GGA-PBE gives CsCuI3 [C2221] (remark: doubtful: it includes the strain energy of another functional's geometry) a ΔH$_f$ of -0.79 eV atom⁻¹.